Task: estimate the r2SCAN meta-GGA result for CoTi₄Se₈ in #12 (remark: the magnetic order is undecided).
Answer: net magnetic moment μ 0.11 μB per atom

Q: What does r2SCAN meta-GGA give for Ce₂Co₁₂Ge₇ in #174 (remark: the magnetic order is undecided)?
A: The net magnetic moment μ is 0.46 μB per atom.

Q: What does r2SCAN meta-GGA give for Li24CoNb7O32 in Cm?
A: The net magnetic moment μ is 0.00 μB per atom.

Task: estimate the r2SCAN meta-GGA result for Mn5Rh in Cmmm (remark: the magnetic order is undecided).
Answer: net magnetic moment μ 0.55 μB per atom

Q: What does r2SCAN meta-GGA give for Ti₉C₂O₄ in #165?
A: The net magnetic moment μ is 0.00 μB per atom.

Q: What does r2SCAN meta-GGA give for Sm₃Hg₅In in #193 (remark: 4f moments left out)?
A: The net magnetic moment μ is 0.00 μB per atom.

Task: estimate the r2SCAN+U+rVV10 result for Ca3Mn2O7 in Cmc21.
Answer: net magnetic moment μ 0.00 μB per atom

Q: What does r2SCAN+rVV10 give for matlockite-type lead fluorobromide?
A: The net magnetic moment μ is 0.00 μB per atom.

Q: What does r2SCAN meta-GGA give for Ni₂ZnB in #12?
A: The net magnetic moment μ is 0.00 μB per atom.

Q: What does r2SCAN+rVV10 give for Cr₄ZnGaC₂ in #187?
A: The net magnetic moment μ is 0.00 μB per atom.

Q: What does r2SCAN+rVV10 give for stibnite-type BiSbSe₃?
A: The net magnetic moment μ is 0.00 μB per atom.

Q: What does r2SCAN meta-GGA give for Er₄CuS₃ in #221 (remark: 4f moments left out)?
A: The net magnetic moment μ is 0.00 μB per atom.

Task: estimate the r2SCAN+rVV10 result for Au(SO3)Cl in P-1.
Answer: net magnetic moment μ 0.00 μB per atom

Task: estimate the r2SCAN meta-GGA result for Pr₂CdSi₂ in #127 (remark: 4f moments left out).
Answer: net magnetic moment μ 0.00 μB per atom

Task: estimate the r2SCAN+rVV10 result for strontium aluminate in #182.
Answer: net magnetic moment μ 0.00 μB per atom

Task: estimate the r2SCAN+rVV10 result for Ba₂Lu₂O₅ in #46.
Answer: net magnetic moment μ 0.00 μB per atom